G₀W₀@r²SCAN gives AlSiC2 [P-4m2, no. 115] an inelastic mean free path of electrons at 5 eV by G0W0 of 3.4 nm, a lifetime of holes at 2 eV by G0W0 of 1.8 fs and an inelastic mean free path of holes at 2 eV by G0W0 of 1.1 nm. r²SCAN+rVV10 predicts that PaOs3B [Pm-3m] has a formation energy of -0.39 eV/atom. Meep, on r²SCAN+rVV10 with the gap of HSE06 gives ZnB2Se4 [Pban, no. 50] an efficiency of a flat lens's zone at 532 nm of 54 %. Meep, on r²SCAN+rVV10 predicts that Os3RuLa2 [R-3m, no. 166] has a wire-grid extinction ratio at 248 nm of 29.0 dB and a wire-grid transmittance at 248 nm of 50 %. r²SCAN gives AuLaBa2O6 [C2/m, no. 12] a volume of 15.9 Å³/atom. GGA-PBEsol gives Zr4B2C2O [P-3m1] a magnetic moment of 0.00 μB/atom. r²SCAN gives the (111) surface of PdScTe [F-43m] a surface energy of 0.34 J/m2. r²SCAN gives the (211) surface plane of Al4MoW3B4 [Amm2, no. 38] a surface energy of 2.22 J/m2. r²SCAN+rVV10 gives Cs2ZnSnTe4 [Fddd] (temperature: 300) a lattice thermal conductivity along c at 300 K by the Boltzmann equation in r2SCAN of 0.25 W/(m K). HSE predicts that Be3H2F4 [C2, no. 5] has a complexity factor of the holes in HSE06 of 5.2, a hole mass in HSE06, in the lightest direction of 0.89 mₑ, a least vertical distance from the holes' band to the next, near its edge, in HSE06 of 2.20 eV, an assured complexity factor of the holes in HSE06 of 4.4 and an assured density-of-states mass of the holes in HSE06 of 5.32 mₑ. HSEsol predicts that CuNOF4 [Cc, no. 9] has a calculated least direct gap of 4.07 eV, a density of 3.13 g/cm³ and an energy above competing phases of 69 meV/atom. r²SCAN predicts that ZnInAl3As4Se [R3m] (temperature: 300) has a lattice thermal conductivity along c at 300 K by the Boltzmann equation in r2SCAN of 8.29 W/(m K). r²SCAN gives AlGa2Pt2 [P-3m1, no. 164] a formation energy of -0.79 eV/atom. HSEsol predicts that Al3BeAs3S [Pmn21, no. 31] has an electronic permittivity of 7.53, a lowest optical vibration at Γ of 79 cm⁻¹ and a highest vibration at Γ, with the longitudinal shift of 544 cm⁻¹. r²SCAN predicts that TiHf5Ba6O18 [C2/m, no. 12] has a bulk modulus of 172 GPa. r²SCAN predicts that CrPd2 [Immm] has a volume of 14.7 Å³/atom.